WPt3 (Pmmn)
functional: DFT-PBEsol
ΔHf: -0.31 eV atom⁻¹

Au₂VNb₂ (I4/mmm, #139)
functional: PET-OMAD-S (machine-learned potential)
ΔHf: -0.16 eV atom⁻¹

BiSnAg (I4mm, #107)
functional: DFT-PBEsol
ΔHf: 0.04 eV atom⁻¹

Ag₂RhMg₃ (P4/mmm, #123)
functional: r2SCAN+SOC
ΔHf: -0.32 eV atom⁻¹

Bi₄Y₂La₃Sb (Imm2, #44)
functional: MACE-MPA-0 (machine-learned potential)
ΔHf: -1.04 eV atom⁻¹

Sc2BiO2 (I4/mmm)
functional: MACE-MPA-0 (machine-learned potential)
ΔHf: -2.65 eV atom⁻¹

In₃Rh₃Nb₃Li₂Na (Imm2, #44)
functional: DFT-PBEsol
ΔHf: -0.25 eV atom⁻¹

ZnMg₃Hg₂Be₆Te₁₂ (Cm, #8)
functional: DFT-HSE06
ΔHf: -0.52 eV atom⁻¹

SnAg₂BaTe₃Se (P1, #1)
functional: DFT-r2SCAN
ΔHf: -0.71 eV atom⁻¹

Bi₂S₂Se (R-3m, #166)
functional: DFT (LDA)
ΔHf: -0.40 eV atom⁻¹

HgCd₂Ag₃P₃S₁₂ (C2, #5)
functional: DFT-r2SCAN
ΔHf: -0.39 eV atom⁻¹

AuAgIn4 (P4/mmm)
functional: DFT-PBEsol
ΔHf: -0.14 eV atom⁻¹

MoTaTi₂C₃ (P-1, #2)
functional: PET-MAD-S 1.6 (machine-learned potential)
ΔHf: -0.73 eV atom⁻¹

HfTeSe4 (P2/m)
functional: LAK
remark: doubtful: it includes the strain energy of another functional's geometry
ΔHf: -0.67 eV atom⁻¹

Co2AsTe2 (P63/mmc)
functional: DFT (LDA)
remark: doubtful: it includes the strain energy of another functional's geometry
ΔHf: -0.19 eV atom⁻¹

NiCo₅Fe₆ (P-3m1, #164)
functional: SevenNet-l3i5 (machine-learned potential)
ΔHf: -0.07 eV atom⁻¹

NiAu3As8 (R-3)
functional: BEEF-vdW
remark: doubtful: it includes the strain energy of another functional's geometry
ΔHf: 0.03 eV atom⁻¹

Ni₂ZrSi (P6₃/mmc, #194)
functional: DFT-HSE06
remark: doubtful: it includes the strain energy of another functional's geometry
ΔHf: -0.78 eV atom⁻¹

Ag₂Rb₂Cs₂PAs (Pm, #6)
functional: DFT-r2SCAN
ΔHf: -0.45 eV atom⁻¹

Bi₂Sr₂O₅ (Pnma, #62)
functional: DFT-PBEsol
ΔHf: -2.04 eV atom⁻¹

Ti4AuZnC2 (P-6m2)
functional: DFT-HSE06
remark: doubtful: it includes the strain energy of another functional's geometry
ΔHf: -0.70 eV atom⁻¹

GaIn₅Se₃S₃ (Cm, #8), isolated sheet, 1 layer
functional: MACE-MPA-0+D3(BJ) (machine-learned potential)
ΔHf: -0.50 eV atom⁻¹

Lu2Cu2In (P4/mbm)
functional: AM05
remark: doubtful: it includes the strain energy of another functional's geometry
ΔHf: -0.36 eV atom⁻¹

Sn₃GeCSi₇ (Cm, #8)
functional: MS-PBEl
remark: doubtful: it includes the strain energy of another functional's geometry
ΔHf: 0.27 eV atom⁻¹